DFT results

Task: estimate the harmonic transition-state theory on optB88-vdW//rev-vdW-DF2 result for Ir(acac)3* ⟶ Ir(acac)2* + acac* over Ir(111) at a precoverage of 3.7 CO nm⁻² (1.61 nm² cell, acac: acetylacetonate) (remark: the same calculation in rev-vdW-DF2 missed its lab check on clean surfaces' barriers; DFT didn't follow the whole path; may be too fast, as any rise to the separated fragments isn't counted).
Answer: log10 of the forward rate constant in s⁻¹ (200 °C) -0.6, log10 of the forward rate constant in s⁻¹ (300 °C) 1.8 and log10 of the forward rate constant in s⁻¹ (400 °C) 3.6

Q: What does harmonic transition-state theory on RPBE//rev-vdW-DF2 give for the reaction SiH4* → SiH3* + H* on Si-terminated tetragonal MoSi2(112) precovered with 16.9 F per nm² (1.24 nm² cell) (remark: the surface itself rearranges; the layer has a lower arrangement that the search missed; the layer rearranges into a higher form than its reference, and a lower one may exist; may include a further rebuilding of the surface; the reactant is unbound in this method, so this means little)?
A: The log10 of the forward rate constant in s⁻¹ (200 °C) is -14.0, the log10 of the forward rate constant in s⁻¹ (300 °C) is -9.7 and the log10 of the forward rate constant in s⁻¹ (400 °C) is -6.7.

Task: estimate the harmonic transition-state theory on r2SCAN+rVV10//rev-vdW-DF2 result for the dissociation step Mo(NH3)P(ad) → MoP(ad) + NH3(ad) on β-Mo2N(001) with mixed Mo/N termination (remark: the same calculation in rev-vdW-DF2 missed its lab check on barriers).
Answer: log10 of the forward rate constant in s⁻¹ (200 °C) 3.7, log10 of the forward rate constant in s⁻¹ (300 °C) 5.2 and log10 of the forward rate constant in s⁻¹ (400 °C) 6.3

Q: What does harmonic transition-state theory on RPBE//rev-vdW-DF2 give for H elimination from adsorbed SiHCl3 to adsorbed SiCl3 on Si-terminated CoSi2(111) carrying 4.0 Cp/nm² (1.49 nm² of surface per periodic cell) (remark: the layer has a lower arrangement that the search missed; the barrier may be too low, as DFT didn't follow the whole path; may be too fast, as any rise to the separated fragments isn't counted; the reactant is unbound in this method, so this means little)?
A: The log10 of the forward rate constant in s⁻¹ (200 °C) is -9.0, the log10 of the forward rate constant in s⁻¹ (300 °C) is -5.2 and the log10 of the forward rate constant in s⁻¹ (400 °C) is -2.5.